Computed values

Crystal; System; Method; Remark; Result
amorphous form of InGaZnO4; "O atom (bonded to 3 In and 1 Zn; 3.63 Å from the defect) at an O vacancy (charge +2; the missing O was bonded to 1 Ga and 3 Zn; nearest metals Zn at 2.1 Å, Zn at 2.6 Å, Zn at 2.7 Å, Ga at 2.9 Å and In at 3.5 Å)"; LAK on r2SCAN geometries; "such values missed their lab check; a learned potential made the glass"; nuclear quadrupole coupling constant C_Q of ¹⁷O -3.07 MHz
amorphous oxide with a metal composition of In:Ga:Zn = 5:1:3; "O atom (bonded to 2 In and 2 Zn; 3.99 Å from the defect) at an O vacancy (charge +2; the missing O was bonded to 3 In; nearest metals In at 2.3 Å, In at 2.6 Å, In at 2.6 Å, Zn at 2.9 Å and In at 2.9 Å)"; HSE06 on r2SCAN geometries; "such values missed their lab check; a learned potential made the glass"; nuclear quadrupole coupling constant C_Q of ¹⁷O 2.85 MHz
amorphous In-Ga-Zn oxide (In:Ga:Zn = 3:1:2); O atom (bonded to 2 In and 1 Ga at 1.80 to 2.24 Å), defect-free, quenched sample 3; r2SCAN; "such values missed their lab check; a learned potential made the glass"; "nuclear quadrupole coupling constant C_Q of ¹⁷O 4.94 MHz; asymmetry ηQ of the quadrupole coupling tensor 0.56"
amorphous In-Ga-Zn oxide (In:Ga:Zn = 2:1:1); "O atom (bonded to 3 Ga; 3.35 Å from the defect) at an O vacancy (charge 0; the missing O was bonded to 2 In, 1 Ga and 1 Zn; nearest metals Ga at 1.7 Å, In at 2.0 Å, In at 2.2 Å, Zn at 2.2 Å and Zn at 3.1 Å)"; r2SCAN; "such values missed their lab check; a learned potential made the glass; it may ionize in a larger cell"; "nuclear quadrupole coupling constant C_Q of ¹⁷O 4.36 MHz; asymmetry ηQ of the quadrupole coupling tensor 0.73"
amorphous form of In2O3; O atom (bonded to 3 In at 2.06 to 2.12 Å), defect-free quenched configuration #3; HSE06 on r2SCAN geometries; "such values missed their lab check; a learned potential made the glass"; nuclear quadrupole coupling constant C_Q of ¹⁷O 3.84 MHz
amorphous oxide with a metal composition of In:Ga:Zn = 2:3:1; O atom (bonded to 1 In, 1 Ga and 1 Zn at 1.82 to 2.13 Å), defect-free quenched configuration #1; HSE06 on r2SCAN geometries; "such values missed their lab check; a learned potential made the glass"; nuclear quadrupole coupling constant C_Q of ¹⁷O 5.05 MHz
amorphous oxide with a metal composition of In:Ga:Zn = 1:3:2; "O atom (bonded to 2 Ga and 2 Zn; 3.79 Å from the defect) at an O vacancy holding one H (charge -1; as H on metal; the missing O was bonded to 3 Ga; nearest metals Ga at 1.4 Å, In at 2.1 Å, Zn at 2.4 Å, Ga at 3.3 Å and Ga at 3.4 Å)"; r2SCAN; "such values missed their lab check; a learned potential made the glass; metals trap two of the electrons, and in HSE06 such forms are almost never as stable as charge +1"; "nuclear quadrupole coupling constant C_Q of ¹⁷O -2.36 MHz; asymmetry ηQ of the quadrupole coupling tensor 0.58"
amorphous In-Ga-Zn oxide (In:Ga:Zn = 10:1:1); O atom (bonded to 2 In, 1 Ga and 1 Zn at 1.90 to 2.27 Å), defect-free, quenched sample 3; r2SCAN with semicore states; "such values missed their lab check; a learned potential made the glass"; nuclear quadrupole coupling constant C_Q of ¹⁷O -3.05 MHz
non-crystalline Ga-Zn oxide of metal composition Ga:Zn = 1:1; "O atom (bonded to 2 Ga and 1 Zn; 3.44 Å from the defect) at an O vacancy (charge +2; the missing O was bonded to 1 Ga and 2 Zn; nearest metals Ga at 1.8 Å, Zn at 2.1 Å, Zn at 2.2 Å, Ga at 3.2 Å and Zn at 3.5 Å)"; r2SCAN; "such values missed their lab check; a learned potential made the glass"; "nuclear quadrupole coupling constant C_Q of ¹⁷O 4.90 MHz; asymmetry ηQ of the quadrupole coupling tensor 0.54"
amorphous oxide with a metal composition of In:Ga:Zn = 4:2:3; O atom (bonded to 2 In and 2 Zn at 1.92 to 2.17 Å), defect-free quenched configuration #2; LAK on r2SCAN geometries; "such values missed their lab check; a learned potential made the glass"; nuclear quadrupole coupling constant C_Q of ¹⁷O 0.71 MHz
non-crystalline Ga-Zn oxide of metal composition Ga:Zn = 5:1; O atom (bonded to 2 Ga and 1 Zn at 1.81 to 2.02 Å), defect-free quenched configuration #2; r2SCAN; "such values missed their lab check; a learned potential made the glass"; "nuclear quadrupole coupling constant C_Q of ¹⁷O 6.18 MHz; asymmetry ηQ of the quadrupole coupling tensor 0.26"
non-crystalline In-Zn oxide of metal composition In:Zn = 2:1; "O atom (bonded to 3 In; 3.85 Å from the defect) at interstitial H (charge -1; as H on metal; nearest metals Zn at 1.7 Å, In at 1.8 Å, Zn at 3.0 Å, In at 3.2 Å and In at 3.3 Å)"; LAK on r2SCAN geometries; "such values missed their lab check; a learned potential made the glass; usually not the lowest form at this charge"; nuclear quadrupole coupling constant C_Q of ¹⁷O 2.35 MHz
non-crystalline In-Ga oxide of metal composition In:Ga = 3:1; O atom (bonded to 2 In and 1 Ga at 1.91 to 2.19 Å), defect-free quenched configuration #1; r2SCAN with semicore states; "such values missed their lab check; a learned potential made the glass; the sign means little, as η is near 1"; nuclear quadrupole coupling constant C_Q of ¹⁷O -3.92 MHz
amorphous In-Ga-Zn oxide (In:Ga:Zn = 4:1:1); "O atom (bonded to 4 In; 2.45 Å from the defect) at an O vacancy (charge +2; the missing O was bonded to 3 In and 1 Ga; nearest metals In at 2.2 Å, In at 2.3 Å, In at 2.4 Å, Ga at 2.4 Å and In at 3.1 Å)"; r2SCAN; "such values missed their lab check; a learned potential made the glass"; "nuclear quadrupole coupling constant C_Q of ¹⁷O 3.77 MHz; asymmetry ηQ of the quadrupole coupling tensor 0.32"
amorphous oxide with a metal composition of In:Ga:Zn = 1:3:6; "O atom (bonded to 1 Ga and 3 Zn; 3.35 Å from the defect) at an O vacancy (charge +2; the missing O was bonded to 1 Ga and 3 Zn; nearest metals Zn at 1.9 Å, Zn at 2.4 Å, Ga at 2.8 Å, Zn at 3.0 Å and Zn at 3.1 Å)"; LAK on r2SCAN geometries; "such values missed their lab check; a learned potential made the glass"; nuclear quadrupole coupling constant C_Q of ¹⁷O 3.76 MHz
amorphous form of Ga2O3; "O atom (bonded to 3 Ga; 2.70 Å from the defect) at an O vacancy (charge 0; the missing O was bonded to 3 Ga; nearest metals Ga at 1.4 Å, Ga at 1.6 Å, Ga at 2.1 Å, Ga at 3.0 Å and Ga at 3.4 Å)"; HSE06 on r2SCAN geometries; "such values missed their lab check; a learned potential made the glass"; nuclear quadrupole coupling constant C_Q of ¹⁷O 4.18 MHz
amorphous oxide with a metal composition of In:Ga:Zn = 3:1:1; "O atom (bonded to 3 In; 2.88 Å from the defect) at interstitial H (charge +1; as a hydroxyl; nearest metals Zn at 2.4 Å, In at 2.6 Å, Ga at 2.7 Å, In at 3.1 Å and In at 3.1 Å)"; LAK on r2SCAN geometries; "such values missed their lab check; a learned potential made the glass"; nuclear quadrupole coupling constant C_Q of ¹⁷O 4.41 MHz
non-crystalline Ga-Zn oxide of metal composition Ga:Zn = 2:1; O atom (bonded to 2 Ga and 2 Zn at 1.88 to 2.23 Å), defect-free quenched configuration #1; r2SCAN with semicore states; "such values missed their lab check; a learned potential made the glass"; nuclear quadrupole coupling constant C_Q of ¹⁷O -2.96 MHz
non-crystalline In-Ga oxide of metal composition In:Ga = 1:1; "O atom (bonded to 1 In and 2 Ga; 3.66 Å from the defect) at interstitial H (charge -1; as H on metal; nearest metals In at 1.8 Å, Ga at 2.3 Å, Ga at 2.9 Å, In at 3.0 Å and Ga at 3.2 Å)"; LAK on r2SCAN geometries; "such values missed their lab check; a learned potential made the glass; usually not the lowest form at this charge"; nuclear quadrupole coupling constant C_Q of ¹⁷O 4.88 MHz
amorphous oxide with a metal composition of In:Ga:Zn = 2:2:1; O atom (bonded to 2 In and 1 Ga at 1.84 to 2.15 Å), defect-free quenched configuration #8; r2SCAN with semicore states; "such values missed their lab check; a learned potential made the glass"; nuclear quadrupole coupling constant C_Q of ¹⁷O 4.79 MHz